Computed values

compound; space group; system; method; remark; result
Ir(111), with a quarter layer of O in fcc hollows (2×2); -; "band of the bend of CH bonded to two C and Pt (mixed with the C-C stretch of CH bonded to two C and Pt; the highest in wavenumber of 6 such; one mode per cell) at the reacting site after the step Pt(MeCp)Me3 → C9H15Pt* + H* (Pt(MeCp)Me3 dissociates at a C-H bond of the ring's methyl), 1.0 nm² cell"; r2SCAN+rVV10; the product may have lower forms; relative weight of the specified vibration in the band 59 %
diamond cubic Si; Fd-3m; Ga_{Si}–Al_{Si} center, overall spin moment 1 μB when the defect charge is -1, 0 μB when it is -2; HISS; "the pair isn't bound at some charges; such barriers missed their lab check, and real ones can be far lower"; "E_b,n (classical, CC diagram, q = -1 before capture) 0.00 eV; non-radiative electron-capture barrier by Marcus theory, starting from charge state -1 0.00 eV; Marcus-theory energy barrier to hole capture, initial charge -2 0.92 eV"